Computed values

formula	space group	method	E_form [eV/atom]
C15 HfFe2	Fd-3m, no. 227	r²SCAN	-0.26